Simulation summary

We ran transition-state theory on RPBE with r2SCAN+rVV10's prefactor on a single Mo adatom on Ta(110) with 0.25 ML Ir substituted into the top layer (remark: not checked against measurements; the added element's arrangement is assumed; the prefactor is assumed, and may be tenfold off) and found that its rate per path of exchange with a surface atom (25 °C) is 9.9e-08 s⁻¹. When a single Mo adatom on Cu(100) with 0.25 ML Ir substituted into the top layer is calculated with transition-state theory on RPBE with r2SCAN+rVV10's prefactor (remark: not checked against measurements; the adatom is metastable, as it's lower once it enters or rearranges the surface; functionals disagree on its spin; the added element's arrangement is assumed; the prefactor is assumed, and may be tenfold off), the rate per path of exchange with a surface atom (25 °C) is 5.3e+08 s⁻¹, the rate per path of exchange with a surface atom (100 °C) is 3.9e+09 s⁻¹ and the rate per path of exchange with a surface atom (250 °C) is 3.9e+10 s⁻¹.